When the surface reaction Ti(C<sub>6</sub>H<sub>6</sub>)(NH<sub>2</sub>)_ads → Ti(NH<sub>2</sub>)_ads + C<sub>6</sub>H<sub>6</sub>_ads at the N/Ti-terminated (100) surface of TiN is calculated with harmonic transition-state theory on optB88-vdW//rev-vdW-DF2 (remark: the same calculation in rev-vdW-DF2 missed its lab check on barriers), the decadic logarithm of the forward rate coefficient in s⁻¹ at 200 °C is -4.2, the decadic logarithm of the forward rate coefficient in s⁻¹ at 300 °C is -1.0, the decadic logarithm of the forward rate coefficient in s⁻¹ at 400 °C is 1.2 and the log₁₀(k_−1/s⁻¹), reverse step, per site with θ = 1 for each reacting adsorbate, T = 300 °C is 11.8.